An oxygen–zinc divacancy (VO–VZn) in InGaZnO4 in #10 (cation-ordered structure, O site coordinated by 2 Ga + 2 Zn, average distance 1.99 Å, total magnetic moment 0 μB for q = +2 and 1 μB for q = +1, metastable configuration for q = +2) was studied in HISS (remark: may be a broken-symmetry spin state; one charge is never the lowest (negative U); this method missed its lab check), where its (2+/1+) thermodynamic transition level above the valence band edge equals 0.89 eV and its (2+/1+) thermodynamic transition level below the conduction band edge equals 3.16 eV.

Within dielectric-dependent range-separated hybrid r2SCAN, vanadium on Mo's site in free-standing monolayer 2H-MoS2 (remark: such values missed their lab check) is found to have a (1+/0) thermodynamic transition level above the valence band edge of 0.19 eV, a donor ionization energy (1+/0) of 2.57 eV, a charge-state transition energy E(+1/0) on the absolute vacuum scale of -6.47 eV, an acceptor ionization energy (0/1-) of 1.05 eV, a (0/1-) thermodynamic transition level below the conduction band edge of 1.70 eV and a charge-state transition energy E(0/-1) on the absolute vacuum scale of -5.61 eV.

Within HISS, Fe on the Hf site (FeHf) in monoclinic HfO2 in #14 (total magnetic moment 4 μB for q = 0 and 5 μB for q = -1) (remark: the spin is unsure; this method missed its lab check) is found to have an acceptor ionization energy (0/1-) of 0.86 eV and a (0/1-) thermodynamic transition level below the conduction band edge of 5.71 eV.

S-substitutional O in freestanding ML 1T-ZrS2 was studied in rev-vdW-DF2 (remark: such values missed their lab check), where its (2+/0) thermodynamic transition level above the valence band edge equals -0.64 eV, its (2+/0) thermodynamic transition level below the conduction band edge equals 1.77 eV and its charge-state transition energy E(+2/0) on the absolute vacuum scale equals -7.23 eV.

boron interstitial embedded in the layer of an unsupported 2H-WSe2 monolayer was studied in r2SCAN+rVV10 (remark: the same atoms are lower as another defect; such values missed their lab check), where its (1+/0) thermodynamic transition level above the valence band edge equals 0.53 eV, its donor ionization energy (1+/0) equals 1.17 eV, its charge-state transition energy E(+1/0) on the absolute vacuum scale equals -4.82 eV, its acceptor ionization energy (0/1-) equals 1.14 eV, its (0/1-) thermodynamic transition level below the conduction band edge equals 0.57 eV and its charge-state transition energy E(0/-1) on the absolute vacuum scale equals -4.21 eV.

Within DD-r2SCAN, Y on the Si site (YSi) in β-Si3N4 (most stable geometry for each charge state) (remark: not checked against measurements) is found to have a (1+/0) thermodynamic transition level above the valence band edge of 1.07 eV, a d(ET − EV)/dp, +1/0 level of 57 meV/GPa and a pressure dependence of the (+1/0) level depth below EC, d(EC − ET)/dP of -43 meV/GPa.

Within DD-RSH-CAM, interstitial Si (Si_i) in tetragonal GeO2 (remark: a lower state may be missing; the host's gap may be too wide; this method missed its lab check) is found to have a (4+/2+) thermodynamic transition level above the valence band edge of 3.91 eV and a (4+/2+) thermodynamic transition level below the conduction band edge of 1.32 eV.

Within rev-vdW-DF2, an adatom of Mo on free-standing monolayer 2H-MoSe2 (remark: the same atoms are lower as another defect; such values missed their lab check) is found to have a (1-/2-) thermodynamic transition level above the valence band edge of 1.87 eV, a (1-/2-) thermodynamic transition level below the conduction band edge of -0.37 eV and a charge-state transition energy E(-1/-2) on the absolute vacuum scale of -3.67 eV.

Within r2SCAN+rVV10, F_S substitutional impurity in unsupported Janus monolayer WSSe with 2H structure (remark: such values missed their lab check) is found to have a (1+/0) thermodynamic transition level above the valence band edge of 0.96 eV, a donor ionization energy (1+/0) of 0.89 eV, a charge-state transition energy E(+1/0) on the absolute vacuum scale of -4.71 eV, an acceptor ionization energy (0/1-) of 1.97 eV, a (0/1-) thermodynamic transition level below the conduction band edge of -0.12 eV and a charge-state transition energy E(0/-1) on the absolute vacuum scale of -3.70 eV.

Within r2SCAN with HSE06 band edges, Re on the Si site (ReSi) in 4H-SiC (at the 2b Wyckoff position with 4 C nearest neighbours, average distance 1.89 Å) (remark: spin-orbit coupling matters here, and is left out; less sure for a partly filled d or f shell; a charge may not be stable; an unsure finite-size correction; the host's gap may be too narrow) is found to have a (3+/2+) thermodynamic transition level above the valence band edge of 0.05 eV and a (3+/2+) thermodynamic transition level below the conduction band edge of 3.08 eV.

Within r2SCAN with HSE06 band edges, Si on O's site in HfZrO4 in Cmmm (on the 4g site with 1 Hf + 2 Zr neighbours at a mean 2.10 Å) (remark: the host's gap may be too narrow) is found to have a (4+/0) thermodynamic transition level above the valence band edge of 4.07 eV and a (4+/0) thermodynamic transition level below the conduction band edge of 1.23 eV.

A vacancy of O next to a vacancy of O in wurtzite BeO in P63mc (in its lowest form at each charge) was studied in HSE06 hybrid DFT (remark: not checked against measurements), where its (1+/0) thermodynamic transition level above the valence band edge equals 4.11 eV, its d(ET − EV)/dp, +1/0 level equals -21 meV/GPa and its pressure dependence of the (+1/0) level depth below EC, d(EC − ET)/dP equals 71 meV/GPa.